At the GGA-PBEsol level, Zn2SiO4(100) (I-42m) (4.7 Å thick) shows an electron affinity χ of 4.87 eV. At the HSE03 level, GaZn2CuY4(11-20) (R-3m) (12.4 Å thick) shows a computed electronic band gap of 0.00 eV. According to HSE06+D3(BJ), an atomically thin sheet of NiTa2S4 (P-3m1) (1-layer) has a net spin moment of 0.25 μB per atom. According to r²SCAN, the (110) surface of Ca5PdAg4 (P4/mmm) (7.6 Å film) has a DOS within ~0.2 eV of EF of 0.557 states/eV per atom. At the HSE06 level, a thin (001)-oriented layer of SnLa (t ≈ 13 Å, outermost La atoms replaced with Eu) shows a DOS within ~0.2 eV of EF of 0.524 states/eV per atom, a spin polarization ratio near the Fermi energy of -39.32 % and a largest local magnetic moment (spin contribution) of 7.041 μ_B. According to GGA-PBEsol, La5BaSb6 (C2/m) has a bulk modulus B0 of 51 GPa. At the r²SCAN level, TiCdBaSe4 (P2_1/m) shows a formation enthalpy of -1.37 eV per atom. According to vdW-DF2, TiHf2S4Se2 (P-3m1) has a shear modulus (VRH average) of 19.21 GPa, a Hill-averaged Young's modulus of 48.06 GPa, a second-order elastic constant C11 of 114.6 GPa, a second-order elastic constant C12 of 25.48 GPa and a second-order elastic constant C13 of 9.36 GPa.